DFT results

orthorhombic PbZn4S3Se2 in #44
functional: DFT-r2SCAN
computed E_g^dir: 1.809 eV